First-principles data

| compound | symmetry | case | method | remark | E$_{f}$ [eV] |
|---|---|---|---|---|---|
| W7MoN8 | P2 | neutral N vacancy (site 3 of 3), 32-atom cell, from the pure elements | r²SCAN+SOC | doubtful: it includes the strain energy of another functional's geometry | -0.13 |
| Ge4 Si3 | I$\bar{4}$m2 | neutral Ge on the Si site (site 2 of 3), supercell of 70 atoms, under silicon-rich conditions | DFT (PBEsol) | - | -0.03 |
| ScGa2AlN4 | Amm2 | neutral Ga-on-Al antisite, 32-atom cell, from the pure elements | r²SCAN+D3(BJ)-ATM | - | 1.80 |
| NaLi2InF6 | R3 | neutral Li-on-Na antisite, 40-atom cell, from the pure elements | HSE06 hybrid DFT | doubtful: it includes the strain energy of another functional's geometry | -0.19 |
| iodine monochloride (ICl) | Cm | neutral I on the Cl site (1-fold site), supercell of 32 atoms, under iodine-rich conditions | r²SCAN+D3(BJ) | - | -0.54 |
| GaAlAsSb | P3m1 | neutral Al vacancy (next to 3 As and 1 Sb), 36-atom cell, from the pure elements | PET-OMat-S (machine-learned potential) | - | 2.92 |
| As1 Ga4 N1 P2 | Pm | neutral As on the P site (site 2 of 2), 32-atom supercell, elemental reference states | r²SCAN+D3(BJ)-ATM | - | 0.27 |
| Rb2Se5 | C2/m | neutral Rb vacancy, 28-atom cell, Se-rich | r2SCAN meta-GGA | - | 0.65 |
| Au1 Bi2 Pt1 | R$\bar{3}$m | neutral Au vacancy, 28-atom supercell, elemental reference states | MS1 | doubtful: it includes the strain energy of another functional's geometry | -0.11 |
| ordered Hf$_{0.5}$Ti$_{1.5}$CN | P4/mmm | neutral C on the N site (next to 6 Ti), 32-atom supercell, elemental reference states | PET-MAD-S 1.6 (machine-learned potential) | - | 1.61 |
| Ba2RuH6 | Fm-3m | neutral O interstitial, 36-atom cell, from the pure elements | DFT (PBEsol) | - | -2.86 |
| Au1 Nb2 Ru2 | P4/mbm | neutral Au vacancy, 30-atom supercell, elemental reference states | r2SCAN meta-GGA | - | 2.23 |